a single Cu adatom at an A step (with a square microfacet), with Zn in every second site of its edge, of Cu(111) by GGA-PBEsol (remark: the same calculation in r2SCAN+rVV10 missed its lab check on metal adatoms; the added element's arrangement is assumed) → adsorption energy at the base of the step, with respect to an isolated atom (negative means binding) -3.766 eV
a single Ru adatom at a B step (with a triangular microfacet), with Sb in every third site of its edge, of Ru(0001) by RPBE (remark: the same calculation in r2SCAN+rVV10 missed its lab check on metal adatoms; the adatom is metastable, as it's lower once it enters or rearranges the surface; functionals disagree on its spin; the added element's arrangement is assumed) → adsorption energy at the base of the step, with respect to an isolated atom (negative means binding) -5.135 eV